{"compound": "full-Heusler LiRhGa₂", "method": "DFT-r2SCAN", "lowest plasma frequency of any direction [eV]": 7.58, "highest plasma frequency of any direction [eV]": 7.58, "Fermi velocity [10⁵ m/s]": 9.31, "resistivity times mean free path [10⁻¹⁶ Ω m²]": 8.2, "resistivity times mean free path, along the best axis [10⁻¹⁶ Ω m²]": 8.2, "resistivity times mean free path, along the worst axis [10⁻¹⁶ Ω m²]": 8.2}
{"compound": "rhombohedral Sr₂La₄Ti₅O₁₈", "space_group": "R3̄", "method": "DFT-r2SCAN", "magnetic moment [μB/atom]": 0.00}